DFT (PBEsol) gives VAu4 (space group I4/m) (spins up-up-down) an average nearest-neighbour interatomic distance of 2.795 Å.

r2SCAN meta-GGA gives PtNi2Pb4 (space group R-3m) (on the lattice of PtNi2Sn4) an average nearest-neighbour interatomic distance of 2.623 Å and a mean first-shell distance ⟨R⟩ for the Pb site of 2.863 Å.

r2SCAN meta-GGA gives 15R-silicon carbide (space group R3m) (+0.75% shear, axes [11-20] and [1-100]) an average nearest-neighbour interatomic distance of 1.882 Å, a shortest Si–X distance (X in the first shell) of 1.881 Å and a longest Si bond length in the first coordination shell of 1.894 Å.

r2SCAN meta-GGA predicts that SbTe6Ti3 (space group R-3) (lattice parameters set to Ti3VTe6 values) has an average nearest-neighbour interatomic distance of 2.756 Å and a mean distance d_avg of the 6 nearest atoms from the Sb site of 3.007 Å.

DFT (PBEsol) predicts that FePd9Ti2 (space group P4/mmm) (+3% shear, axes [001] and [100]) has an average nearest-neighbour interatomic distance of 2.678 Å, a shortest Pd–X distance (X in the first shell) of 2.659 Å and a longest Pd bond length in the first coordination shell of 2.803 Å.

r2SCAN meta-GGA gives HfMoSi4Ti4 (space group P4/m) (uniaxial ε_[110] = +2.4%, ε_⊥ = 0) an average nearest-neighbour interatomic distance of 2.528 Å, a shortest Ti–X distance (X in the first shell) of 2.566 Å and a longest Ti bond length in the first coordination shell of 2.723 Å.

r2SCAN meta-GGA predicts that ordered GaAs0.375Sb0.625 (space group R3m) (lattice parameters set to In8As3Sb5 values) has an average nearest-neighbour interatomic distance of 2.714 Å and a mean distance d_avg of the 4 nearest atoms from the Ga site of 2.770 Å.

HSE06 hybrid DFT gives CaGe2O7Ti (space group C2) (ε_biax = +1% in the (001) plane, all other strains zero) an average nearest-neighbour interatomic distance of 1.809 Å, a shortest O–X distance (X in the first shell) of 1.726 Å and a longest O bond length in the first coordination shell of 1.941 Å.

r²SCAN+D3(BJ) gives MoF6 (space group P-31m) (on the lattice of ReF6) an average nearest-neighbour interatomic distance of 1.836 Å and a mean distance d_avg of the 6 nearest atoms from the Mo site of 1.836 Å.

HSE06 hybrid DFT predicts that Cd6Hg2S7Se (space group P3m1) (ε_biax = +2% in the (11-20) plane, all other strains zero) has an average nearest-neighbour interatomic distance of 2.595 Å, a shortest Cd–X distance (X in the first shell) of 2.587 Å and a longest Cd bond length in the first coordination shell of 2.652 Å.

r2SCAN meta-GGA predicts that IrO4W (space group I41md) (uniaxial ε_[100] = +1.6%, ε_⊥ = 0) has an average nearest-neighbour interatomic distance of 1.972 Å, a shortest Ir–X distance (X in the first shell) of 2.020 Å and a longest Ir bond length in the first coordination shell of 2.094 Å.

r2SCAN meta-GGA predicts that Zr2Ir2Zn (space group P4/mbm) (remark: doubtful) has an average nearest-neighbour interatomic distance of 2.725 Å.

r2SCAN meta-GGA predicts that ZnGeO3 (space group R32) (on the lattice of NiGeO3) has an average nearest-neighbour interatomic distance of 1.905 Å and a mean distance d_avg of the 6 nearest atoms from the Zn site of 2.091 Å.

DFT (PBEsol) gives AlIr5 (space group P4/mmm) (lattice parameters set to Au5Al values) an average nearest-neighbour interatomic distance of 2.703 Å and a mean distance d_avg of the 10 nearest atoms from the Ir site of 2.806 Å.

r2SCAN meta-GGA predicts that ordered In0.5Ga0.5N (space group R3m) (+3.6% shear, axes [11-20] and [1-100]) has an average nearest-neighbour interatomic distance of 1.991 Å, a shortest Ga–X distance (X in the first shell) of 1.923 Å and a longest Ga bond length in the first coordination shell of 2.051 Å.

HSE06 hybrid DFT gives Co8P8Se3Te5 (space group P1) (ε_biax = -3% in the (001) plane, all other strains zero) an average nearest-neighbour interatomic distance of 2.254 Å, a shortest Se–X distance (X in the first shell) of 2.318 Å and a longest Se bond length in the first coordination shell of 2.512 Å.